formula	space group	method	VB1–VB2 splitting [eV]
K3BP2	C2/c, #15	r2SCAN+rVV10	0.01
Ga2Po5	I4/m	r2SCAN+rVV10	0.14
CaSi6N8	Imm2	r2SCAN meta-GGA	0.42
Li2B2Se5	C2/c, #15	r2SCAN meta-GGA	0.26
SrHBr	P4/nmm, #129	r2SCAN meta-GGA	0.24
Cs2KScAt6	Fm-3m, #225	r2SCAN+rVV10	0.00
Na2HPO4·H2O	P-1, #2	r2SCAN meta-GGA	0.00
BiHgI	C2/m, #12	r2SCAN+rVV10	0.18
RbLiMg(BH4)4	Aea2, #41	r2SCAN meta-GGA	0.00
K2TeOF4	Cmcm, #63	r2SCAN meta-GGA	0.00
K2Tl2S3	C2/m, #12	r2SCAN+rVV10	1.00
B2 KCl	Pm-3m, #221	r2SCAN+rVV10	0.89
BaMg2Si2O7	C2/c, #15	r2SCAN meta-GGA	0.00
Na2RhCuH6	P-3m1, #164	r2SCAN meta-GGA	0.00
Hf15SiO32	P1, #1	r2SCAN meta-GGA	0.03
Na2LiBr3	Immm	r2SCAN+rVV10	0.00
Ba2HoSbO6	Fm-3m	r2SCAN meta-GGA	0.00
Cs2SrPbCl6	Fm-3m, #225	r2SCAN+rVV10	1.01
La10Bi8O27	P1, #1	r2SCAN meta-GGA	0.47
LuAl3C3	P63/mmc, #194	r2SCAN meta-GGA	0.20
Cs2AgPmCl6	Fm-3m, #225	r2SCAN+rVV10	0.00
C5H7CdCl2NO2	P212121, #19	r2SCAN+rVV10	0.00
Cs2MgBr4	P21/m, #11	r2SCAN+rVV10	0.01
Ba4InTaO8	Cmmm	r2SCAN meta-GGA	0.00